Computed values

When Mn2Ni5 (Immm) is calculated with MACE-MPA-0 (machine-learned potential), the isotropic shear modulus μ (Hill approximation) is 76.80 GPa, the VRH Young's modulus is 196.9 GPa, the Poisson's ratio νH in the Hill approximation is 0.282, the polycrystalline longitudinal elastic wave velocity vl is 5.516 km s⁻¹, the aggregate shear-wave velocity VS is 3.040 km s⁻¹ and the Debye temperature from elastic constants is 446.7 K.
We ran PET-OMat-S (machine-learned potential) on Na6CSe (R-3m) and found that its isotropic shear modulus μ (Hill approximation) is 4.46 GPa, its VRH Young's modulus is 11.61 GPa, its c11 is 30.56 GPa, its c12 is 10.22 GPa, its c13 is 5.30 GPa and its c33 is 7.38 GPa.
When Ti4CN3 (Cmmm) (+0.8% strain applied along the [001] axis) is calculated with GFN1-xTB (tight binding), the V/N is 9.4 Å³/atom.
We ran PBE on CaBaSn2O6 (P4/mmm) (remark: doubtful) and found that its hole effective mass (harmonic mean over directions) is 1.077 mₑ.
We ran SCAN on CrAl5 (P6322) and found that its DOS near EF (about ±0.4 eV) is 0.294 states/eV per atom.
As measured, unstrained InP (sphalerite, F-43m) has a band gap of 1.35 eV (at Γ). We ran GW (G0W0 from PBE) on indium phosphide ((001) in-plane biaxial strain of +2%, no out-of-plane cell relaxation) and found that its calculated lowest direct bandgap is 0.571 eV.
We ran WC on Pb2OS (R-3m) and found that its DOS near EF (about ±0.2 eV) is 0.020 states/eV per atom, its isotropic shear modulus μ (Hill approximation) is 34.45 GPa, its VRH Young's modulus is 90.59 GPa, its c11 is 120.5 GPa, its c12 is 60.89 GPa and its c13 is 63.59 GPa.
When Ga3PAs2 (P3m1) is calculated with r2SCAN, the Debye temperature from elastic constants is 378.7 K.
We ran PBEsol on Ba2CaTi3O9 (Amm2) ((001)-plane biaxial strain: +0.75%) and found that its hole effective mass (harmonic mean over directions) is 1.249 mₑ.
When Sr2ZrTiO6 (P4/mmm) is calculated with r2SCAN (remark: doubtful: it includes the strain energy of another functional's geometry), the E_form is -3.48 eV per atom.
We ran PBE on SnHfO4 (Cmmm) (remark: doubtful; without LO-TO splitting) and found that its ω_max(Γ) is 741 1/cm.
Experimentally, unstrained ZrSiO4 (body-centred tetragonal, I41/amd) has a band gap of 6.5 eV (approximate experimental value). When ZrSiO4 (P4/nbm) (+3% shear strain between [100] and [001]) is calculated with HSE06@PBE, the calculated band gap is 5.48 eV.
We ran LDA on Sn2SeTe (P4/mmm) (at 1.5 GPa) and found that its isotropic shear modulus μ (Hill approximation) is 32.90 GPa, its VRH Young's modulus is 83.35 GPa, its c11 is 102.6 GPa, its c12 is 67.05 GPa, its c13 is 8.66 GPa and its c33 is 161.7 GPa.
We ran MACE-MPA-0+D3(BJ) (machine-learned potential) on Sc5InN6 (C2/m) ((001)-plane biaxial strain: +1.6%) and found that its V/N is 11.6 Å³/atom.
When RbNaPb2Cl6 (P4/mmm) (at 1.5 GPa) is calculated with PBE+D3, the average electron effective mass is 0.81 mₑ.
When Ba3SrZr2O8 (Amm2) (+3% uniaxial strain along [001]) is calculated with r2SCAN, the calculated band gap is 3.78 eV.